## aqueous oxidation of the Si-Si bond of Si(NH2)3-SiH3 (a cluster model of silicon-rich nitride) by HO2⁻, microsolvated by 3 additional H2O, c(etchant) = 1 mol/L, oxidation in multiple steps
B3LYP-D4/C-PCM results
remark: this method missed its lab check
ΔG(lower → upper point) at T = 25 °C using the barrier-determining pair from ωB97M-V: 47.1 kJ mol⁻¹